| compound | case | functional | remark | min E_seg vs. substitutional solute in bulk WSi₂ (E_seg < 0: segregation favored) [eV] |
|---|---|---|---|---|
| Mg_Si substitutional defect at the coincidence-site interface of tetragonal-phase WSi₂(110) and Ti-terminated TiN(111) | Γ = 1/0.71 atoms/nm², 4:9 interface supercell, twisted by 0.2°, TiN lattice strained 1.2% and 0.4% | DFT-r2SCAN | not checked against measurements; an idealized interface, with no sites tried inside the TiN | 0.13 |